We ran G₀W₀@r2SCAN on Aurivillius-phase strontium bismuth titanate (space group Cmc2_1, no. 36) and found that its calculated excess of the least direct gap over the band gap by G0W0, before the exciton is 0.07 eV. When tin sesquioxide (space group R-3, no. 148) is calculated with an independent-particle absorption spectrum (r2SCAN, shifted to HSE06's gap), the calculated height of the onset of absorption above the band gap is 0.03 eV, the birefringence at 589 nm is 0.051 and the refractive index at 589 nm is 2.02.